Within optB88-vdW, a sheet of Mo2S3Se (space group P21/m) (1 layer) is found to have a me* of 0.48 m₀.
GeSb2Se4 (space group R3m) was studied in r2SCAN (remark: doubtful), where its me* equals 0.18 m₀.
Pb2Ti2O5S (space group Amm2) was studied in PW91, where its me* equals 1.06 m₀.
MoSeTe (space group R3m) was studied in LDA, where its me* equals 0.60 m₀.